Simulation summary

initially clean Cu$_2$O(111) with 4.8 adsorbed HCl molecules per nm², reaction HCl(g) → HCl(surface, split or whole), in-plane supercell area: 1.24 nm2; rev-vdW-DF2//r2SCAN+rVV10 (remark: not checked against measurements; a rebuilt layer, which a real surface needn't reach); ΔE$_r$ averaged over coverage from 0 to this value -1.64 eV; mean energy of reaction for raising the coverage from 2.4 per nm² to this value -1.44 eV
unfunctionalized RuAl(110), ordered monolayer of the phosphonic acid C6H2F5O3P (R-PO(OH)2 → RPO3H* + ½ H2, R = pentafluorophenyl), 2.66 molecules/nm², 1 per cell; optB88-vdW on rev-vdW-DF2 geometries (remark: this kind of calculation missed its lab check; r2SCAN+rVV10's magnetism here may be an artefact; such changes were mostly too negative; noisy by about 0.05 eV); work function shift ΔΦ on coating 0.09 eV